{"compound": "diamond cubic silicon", "system": "Se–S complex (Se(Si)–S(Si)), charge +1, spin 1/2, about C3v symmetry, nucleus: Si with 1 S at 2.29 Å and 3 Si at 2.33 to 2.36 Å, with the most spin, mean of 3 alike", "method": "hybrid DFT (HSE06)", "remark": "probably depends on the cell's size; sensitive to the k-mesh; the isotropic part lacks core polarization", "²⁹Si isotropic hyperfine coupling constant [MHz]": -16.9, "²⁹Si dipolar hyperfine coupling T (A∥ = a_iso + 2T) [MHz]": -5.52}
{"compound": "4H-silicon carbide", "system": "O–Si complex (O(i)–Si(C)), 4H polytype, charge -1, spin 1/2, on the hexagonal site of C, about Cs symmetry, nucleus: Si with 1 O at 1.82 Å and 4 Si at 2.15 to 2.24 Å, part of the defect and with the most spin", "method": "PBEsol on HSE06 geometries", "remark": "this charge is never the stable one; the isotropic part lacks core polarization", "²⁹Si isotropic hyperfine coupling constant [MHz]": -93.2, "²⁹Si dipolar hyperfine coupling T (A∥ = a_iso + 2T) [MHz]": -15.7}